Simulation summary

Compound; Case; Theory; Remark; Result
Zn at the fcc Cu Σ7 (321)[-111] symmetric tilt GB; solute coverage of one atom per 0.96 nm²; DFT-r2SCAN; not checked against measurements; E_seg^FS (substitutional site in bulk Cu → as-cleaved surface site, negative = bound) -0.23 eV
Bi segregant at the Ta-terminated Cu(111)/WC-type TaN(0001) coincidence interface; areal solute density 1/0.66 nm⁻², commensurate 4:3 surface cells, θ = 30°, ε(TaN) = -0.6%, -0.6%; DFT-r2SCAN; "not checked against measurements; an idealized interface, with no sites tried inside the TaN; the host has moments that may be an artifact; the conductor would break within itself first"; free-surface segregation energy of a substitutional solute in copper, segregated to the Cu fracture surface (negative if bound) -2.77 eV